Task: estimate the PBE0-D3(BJ) result for the gas-phase reaction Mg(iBu)Cl → MgCl + iBu (remark: not checked against measurements).
Answer: DH_298 (bond dissociation enthalpy) 235.8 kJ mol⁻¹ and reaction entropy change at 298 K, 1 bar 164 J/(mol K)

Q: What does r2SCAN-D4//PBE0-D3(BJ) give for the gas-phase reaction BF3(PMe3) → BF3 + PMe3 (remark: this method missed its lab check)?
A: The DH_298 (bond dissociation enthalpy) is 74.8 kJ mol⁻¹.

Q: What does ωB97M(2)//PBE0-D3(BJ) give for the gas-phase reaction TiH → Ti + H (remark: not checked against measurements; a ground state's spin is unsure)?
A: The DH_298 (bond dissociation enthalpy) is 214.8 kJ mol⁻¹.

Q: What does ωB97M(2)//PBE0-D3(BJ) give for the gas-phase reaction Rh(MeCp)(C2H4)2 → Rh(C2H4)2 + MeCp (remark: not checked against measurements; far from the other functionals)?
A: The DH_298 (bond dissociation enthalpy) is 382.9 kJ mol⁻¹.

Q: What does ωB97M(2)//PBE0-D3(BJ) give for the gas-phase reaction AsMe2(nPr) → AsMe2 + nPr?
A: The DH_298 (bond dissociation enthalpy) is 271.2 kJ mol⁻¹.

Task: estimate the CCSD(T)//PBE0-D3(BJ) result for the gas-phase reaction VCl3(OiPr) → VCl3 + OiPr (remark: not checked against measurements; the program warned about an electronic state).
Answer: DH_298 (bond dissociation enthalpy) 365.2 kJ mol⁻¹

Task: estimate the r2SCAN-D4//PBE0-D3(BJ) result for the gas-phase reaction GeCl → Ge + Cl.
Answer: DH_298 (bond dissociation enthalpy) 399.6 kJ mol⁻¹

Task: estimate the r2SCAN-D4//PBE0-D3(BJ) result for the gas-phase reaction SnMe3(CH2SiMe3) → SnMe3 + CH2SiMe3.
Answer: DH_298 (bond dissociation enthalpy) 267.6 kJ mol⁻¹

Task: estimate the ωB97M(2)//PBE0-D3(BJ) result for the gas-phase reaction ZrCl3(Me-amd) → ZrCl2(Me-amd) + Cl (Me-amd: N,N'-dimethylacetamidinato) (remark: not checked against measurements).
Answer: DH_298 (bond dissociation enthalpy) 461.2 kJ mol⁻¹

Q: What does PBE0-D3(BJ) give for the gas-phase reaction ZrCl3(acac) → ZrCl3 + acac (acac: acetylacetonato) (remark: not checked against measurements)?
A: The DH_298 (bond dissociation enthalpy) is 489.9 kJ mol⁻¹ and the reaction entropy change at 298 K, 1 bar is 203 J/(mol K).

Task: estimate the ωB97M-V//PBE0-D3(BJ) result for the gas-phase reaction Li(dmamp) → Li + dmamp (dmamp: 1-dimethylamino-2-methyl-2-propoxo) (remark: not checked against measurements).
Answer: DH_298 (bond dissociation enthalpy) 415.3 kJ mol⁻¹, reaction free energy at 298 K and 1 bar 374 kJ mol⁻¹, reaction free energy at 500 K and 1 bar 346 kJ mol⁻¹ and reaction free energy at 700 K and 1 bar 318 kJ mol⁻¹

Q: What does r2SCAN-D4//PBE0-D3(BJ) give for the gas-phase reaction Zr(NEtMe)(OMe)3 → Zr(NEtMe)(OMe)2 + OMe (remark: not checked against measurements)?
A: The DH_298 (bond dissociation enthalpy) is 440.9 kJ mol⁻¹.

Task: estimate the PBE0-D3(BJ) result for the gas-phase reaction Rh(OAc)3 → Rh(OAc)2 + OAc (remark: not checked against measurements).
Answer: DH_298 (bond dissociation enthalpy) 281.8 kJ mol⁻¹ and reaction entropy change at 298 K, 1 bar 201 J/(mol K)

Task: estimate the r2SCAN-D4//PBE0-D3(BJ) result for the gas-phase reaction SiF3(OSiH3) → SiF3 + OSiH3 (remark: not checked against measurements).
Answer: DH_298 (bond dissociation enthalpy) 566.9 kJ mol⁻¹

Task: estimate the ωB97M-V//PBE0-D3(BJ) result for the gas-phase reaction MoO2Cl2(thf) → MoO2Cl2 + THF (thf: tetrahydrofuran) (remark: this method missed its lab check).
Answer: DH_298 (bond dissociation enthalpy) 53.8 kJ mol⁻¹, reaction free energy at 298 K and 1 bar 5 kJ mol⁻¹, reaction free energy at 500 K and 1 bar -30 kJ mol⁻¹ and reaction free energy at 700 K and 1 bar -65 kJ mol⁻¹

Task: estimate the CCSD(T)//PBE0-D3(BJ) result for the gas-phase reaction TaCl5(NMe3) → TaCl5 + NMe3 (remark: not checked against measurements).
Answer: DH_298 (bond dissociation enthalpy) 109.3 kJ mol⁻¹